First-principles data

## AgSc$_5$S$_8$ (F$\bar{4}$3m)
r2SCAN results
largest longitudinal component of the piezoelectric stress tensor in any direction: 0.09 C/m²
maximum longitudinal piezoelectric strain coefficient: 1.6 pC/N
largest shear component of the piezoelectric strain tensor: 2.7 pC/N
absolute hydrostatic piezoelectric constant d$_h$: 0.0 pC/N
maximum g$_{33}$ over all directions: 12.8 mV m/N
highest thickness coupling coefficient k_t²: 0.1 %

## Cd$_4$BeS$_5$ (I$\bar{4}$)
r2SCAN results
largest longitudinal component of the piezoelectric stress tensor in any direction: 0.31 C/m²
maximum longitudinal piezoelectric strain coefficient: 4.8 pC/N
largest shear component of the piezoelectric strain tensor: 8.3 pC/N
absolute hydrostatic piezoelectric constant d$_h$: 0.0 pC/N
maximum g$_{33}$ over all directions: 57.4 mV m/N
highest thickness coupling coefficient k_t²: 1.1 %

## ZnO (zinc oxide) (R3m)
r2SCAN results
largest longitudinal component of the piezoelectric stress tensor in any direction: 1.12 C/m²
maximum longitudinal piezoelectric strain coefficient: 9.2 pC/N
largest shear component of the piezoelectric strain tensor: 14.6 pC/N
absolute hydrostatic piezoelectric constant d$_h$: 0.0 pC/N
maximum g$_{33}$ over all directions: 93.0 mV m/N
highest thickness coupling coefficient k_t²: 6.1 %

## Ca$_3$Ga$_4$O$_9$ (Cmm2)
r2SCAN results
largest longitudinal component of the piezoelectric stress tensor in any direction: 0.33 C/m²
maximum longitudinal piezoelectric strain coefficient: 3.5 pC/N
largest shear component of the piezoelectric strain tensor: 8.6 pC/N
absolute hydrostatic piezoelectric constant d$_h$: 1.4 pC/N
maximum g$_{33}$ over all directions: 38.3 mV m/N
highest thickness coupling coefficient k_t²: 0.8 %

## AgInSeS (Cc)
r2SCAN+rVV10 and r2SCAN results
largest longitudinal component of the piezoelectric stress tensor in any direction: 0.42 C/m²
maximum longitudinal piezoelectric strain coefficient: 10.9 pC/N
largest shear component of the piezoelectric strain tensor: 24.0 pC/N
maximum g$_{33}$ over all directions: 110 mV m/N
highest thickness coupling coefficient k_t²: 2.4 %
maximum thickness-shear electromechanical coupling coefficient k²: 6.3 %

## Ba$_4$OBr$_6$ (P6$_3$mc)
r2SCAN+rVV10 and r2SCAN results
largest longitudinal component of the piezoelectric stress tensor in any direction: 0.26 C/m²
maximum longitudinal piezoelectric strain coefficient: 11.2 pC/N
largest shear component of the piezoelectric strain tensor: 12.1 pC/N
absolute hydrostatic piezoelectric constant d$_h$: 3.0 pC/N
maximum g$_{33}$ over all directions: 147 mV m/N
highest thickness coupling coefficient k_t²: 2.3 %

## AgZn$_2$GaO$_4$ (I$\bar{4}$2m)
r2SCAN results
largest longitudinal component of the piezoelectric stress tensor in any direction: 0.74 C/m²
maximum longitudinal piezoelectric strain coefficient: 9.5 pC/N
largest shear component of the piezoelectric strain tensor: 18.0 pC/N
absolute hydrostatic piezoelectric constant d$_h$: 0.0 pC/N
maximum g$_{33}$ over all directions: 97.0 mV m/N
highest thickness coupling coefficient k_t²: 3.1 %

## Cs$_3$VO(CO$_3$)(O$_2$)$_2$ (Cm)
r2SCAN results
largest longitudinal component of the piezoelectric stress tensor in any direction: 0.24 C/m²
maximum longitudinal piezoelectric strain coefficient: 11.1 pC/N
largest shear component of the piezoelectric strain tensor: 20.0 pC/N
absolute hydrostatic piezoelectric constant d$_h$: 2.0 pC/N
maximum g$_{33}$ over all directions: 150 mV m/N
max. e31,f (clamped film): 0.24 C/m²

## K$_2$LiBO$_3$ (C2)
r2SCAN results
largest longitudinal component of the piezoelectric stress tensor in any direction: 0.07 C/m²
maximum longitudinal piezoelectric strain coefficient: 2.3 pC/N
largest shear component of the piezoelectric strain tensor: 12.6 pC/N
absolute hydrostatic piezoelectric constant d$_h$: 1.1 pC/N
maximum g$_{33}$ over all directions: 28.7 mV m/N
highest thickness coupling coefficient k_t²: 0.1 %

## CaMg$_2$MoN$_4$ (Pmn2$_1$)
r2SCAN results
largest longitudinal component of the piezoelectric stress tensor in any direction: 1.19 C/m²
maximum longitudinal piezoelectric strain coefficient: 15.7 pC/N
largest shear component of the piezoelectric strain tensor: 19.4 pC/N
absolute hydrostatic piezoelectric constant d$_h$: 4.0 pC/N
maximum g$_{33}$ over all directions: 124 mV m/N
highest thickness coupling coefficient k_t²: 8.8 %

## CaAlO(BO$_3$) (Ccc2)
r2SCAN results
largest longitudinal component of the piezoelectric stress tensor in any direction: 0.29 C/m²
maximum longitudinal piezoelectric strain coefficient: 4.2 pC/N
largest shear component of the piezoelectric strain tensor: 7.0 pC/N
absolute hydrostatic piezoelectric constant d$_h$: 3.6 pC/N
maximum g$_{33}$ over all directions: 75.5 mV m/N
highest thickness coupling coefficient k_t²: 1.3 %

## La$_4$As$_2$O$_4$S$_5$ (P1)
r2SCAN results
largest longitudinal component of the piezoelectric stress tensor in any direction: 0.74 C/m²